According to r²SCAN+SOC, La3O6Sn [Cmc2_1, No. 36] (remark: The undoped crystal's own electrons and holes change the coefficient by 10 μV/K or more up to 10²⁰ per cm³ at 300 K, up to 10²⁰ at 600 K and up to 10²¹ at 900 K, and the second set's often at heavier doping and lower temperature too. Those values, of which some even have their sign reversed, hang on the gap, and on giving electrons and holes the same relaxation time. r2SCAN can close a real gap. HSE06 gives these bands no gap) has a undoped conductivity over relaxation time (c, 300 K) of 88 ×10¹⁸ per Ω m s, a undoped conductivity over relaxation time (c, 600 K) of 98 ×10¹⁸ per Ω m s and a undoped conductivity over relaxation time (c, 900 K) of 100 ×10¹⁸ per Ω m s.
At the r²SCAN+SOC level, GeNa2Zn [Cmcm, No. 63] (remark: The undoped crystal's own electrons and holes change the coefficient by 10 μV/K or more up to 10²⁰ per cm³ at 300 K, up to 10²⁰ at 600 K and up to 10²⁰ at 900 K, and the second set's often at heavier doping and lower temperature too. Those values, of which some even have their sign reversed, hang on the overlap, and on giving electrons and holes the same relaxation time. r2SCAN can close a real gap. HSE06 gives these bands no gap) shows a undoped conductivity over relaxation time (300 K) of 11 ×10¹⁸ per Ω m s, a undoped conductivity over relaxation time (600 K) of 14 ×10¹⁸ per Ω m s and a undoped conductivity over relaxation time (900 K) of 18 ×10¹⁸ per Ω m s.
According to HSE06+SOC, As2K2Ni [Cmcm, No. 63] has a undoped conductivity over relaxation time (a, 900 K) of 0.011 ×10¹⁸ per Ω m s, a undoped conductivity over relaxation time (b, 900 K) of 9.5e-05 ×10¹⁸ per Ω m s and a undoped conductivity over relaxation time (c, 900 K) of 0.0034 ×10¹⁸ per Ω m s.
According to r²SCAN+SOC, Sr2AuAs [Fm-3m] (remark: The undoped crystal's own electrons and holes change the coefficient by 10 μV/K or more up to 10¹⁸ per cm³ at 600 K and up to 10¹⁹ at 900 K, and the second set's often at heavier doping and lower temperature too. Those values hang on the gap, and on giving electrons and holes the same relaxation time. r2SCAN usually makes a gap too narrow. HSE06 gives these bands a gap of 0.72 eV) has a undoped conductivity over relaxation time (600 K) of 0.032 ×10¹⁸ per Ω m s and a undoped conductivity over relaxation time (900 K) of 0.52 ×10¹⁸ per Ω m s.